First-principles data

Formula  Space group  System  Method  Remark  ω_max(Γ) [1/cm]
LiSrTlCl₆ (lithium strontium thallium chloride)  P312  -  r2SCAN+D4  without LO-TO splitting  237
ordered WS₁.₂₅Se₀.₇₅  P3m1  at 1.5 GPa  r2SCAN+D3(BJ)  without LO-TO splitting  441
InAl₂AsP₂  P3m1  -  HSE  without LO-TO splitting  439
TlAuI₂ (thallium gold iodide)  C2/m  uniaxially strained by +1% along [001], zero transverse strain  GGA-PBEsol  without LO-TO splitting  201